formula	system	method	remark	Zn 1s binding energy shift in the initial-state approximation, relative to the Zn mean in the pristine film [eV]	initial-state chemical shift of the Zn 1s XPS binding energy from the same atom's defect-free value [eV]
amorphous InGaZnO4 of low density (5.53 g/cm³)	Zn atom (bonded to 4 O; 3.04 Å from the defect) at an O vacancy holding one H (charge -1; as H on metal; the missing O was bonded to 2 In and 1 Ga; nearest metals Ga at 2.0 Å, In at 2.6 Å, In at 2.9 Å, Ga at 2.9 Å and Zn at 3.3 Å)	DFT-r2SCAN	not checked against measurements; a learned potential made the glass; metals trap two of the electrons, and in HSE06 such forms are almost never as stable as charge +1; without the cell's charged background, about 0.2 eV higher per unit of positive charge; with the core hole its sign may differ	-0.06	-0.08